Simulation summary

| compound | space group | theory | result |
|---|---|---|---|
| CuAl2-type Ta2Ni | - | DFT-r2SCAN | ΔEf -0.25 eV per atom |
| KAlSb4 | Pnma, orthorhombic | DFT-HSE06 | ΔEf -0.30 eV per atom |
| AgCdGaTe3 | Cm, monoclinic | TASK | calculated difference between the minimum direct gap and the fundamental gap with the TASK functional 0.00 eV |
| YNiGe2 | Cmcm, orthorhombic | DFT-r2SCAN | crystallographic density Dx 6.91 g/cm³; energy above the lowest-energy combination of other phases -16 meV atom⁻¹; E_coh per atom 4.87 eV per atom; density of states at the Fermi energy 0.39 per eV per atom |
| MnZrO3 | R-3, rhombohedral | DFT-r2SCAN | bulk modulus 157 GPa |
| Fe7Ge | I4/mmm, tetragonal | DFT-r2SCAN | ΔEf 0.01 eV per atom |
| Y3AlS6 | Pnnm, orthorhombic | DFT-HSE06 | calculated direct gap Eg^dir 1.65 eV; calculated electronic band gap Eg with SOC included 1.62 eV |
| Ga3AsTeSe2 | Cm | HSE06 with spin-orbit coupling | spin splitting at the bottom of the conduction band with the HSE06 hybrid functional 6 meV; CBM k-linear spin-splitting strength (HSE06+SOC) 0.471 eV Å; Rashba character of the spin texture around the conduction band minimum in HSE06 99 %; fraction of the CBM spin texture along a single axis (HSE06) 58 %; overall uniaxial spin fraction at the conduction band minimum in HSE06 58 %; valence-band-edge valley splitting calculated with HSE06 0.000 meV |
| A15 V3Sb(100) surface | - | DFT-r2SCAN | vacuum work function 3.86 eV |
| Li2NiO2 | P-3m1, trigonal | r²SCAN+U, Reuss's bound at 300 K | B_Reuss at room temperature at the r2SCAN+U level 114.9 GPa |
| Ba2ZnN2 | I4/mmm, tetragonal | HSE06, on the structure from B3LYP | high-frequency dielectric constant (HSE06) 5.56 |
| TiW3 | Immm, orthorhombic | r²SCAN, from the Fermi surface | mean plasma frequency 5.71 eV |
| La3MgO | Pm-3m, cubic | DFT-r2SCAN | hyperbolic bandwidth 0.00 eV; C* (CIE L*C*h) 7; L* colour parameter 85.4; CIELAB red–green component -2; b* value 6; smallest eigenvalue of the plasma frequency tensor 4.38 eV |
| La3Al4Si6 | P-3m1, trigonal | DFT-r2SCAN | ΔEf -0.52 eV per atom |
| MgZn2P2 | P-3m1, trigonal | AMSET without the carriers' screening of phonons (r²SCAN's bands fitted to HSE06's, with spin-orbit coupling) | POP share of the total hole scattering rate at 900 K (pure crystal) 96 %; p-type power factor anisotropy at 900 K (AMSET, best-axis peak over worst-axis value at the same doping) 1.3; AMSET best-axis power factor S²σ at optimal hole doping at 900 K 27.5 μW/(cm K²); p-type conductivity at p = 10¹⁹ cm⁻³ and 900 K (AMSET) 17 S/cm; hole drift mobility μ computed using AMSET at a carrier density of 10¹⁹ cm⁻³ and 900 K 11 cm² V⁻¹ s⁻¹ |
| AgInTeSe | Cc, monoclinic | DFT-HSE06 | calculated direct gap Eg^dir 0.92 eV |